Computed values

Formula, Case, Method, DOS within ~0.4 eV of EF [states/eV per atom]
Nb1 Se5, "Se-site Br (Br_Se) (next to 1 Nb and 2 Se) in a sheet, sublattice concentration 1/30", HSEsol, 0.247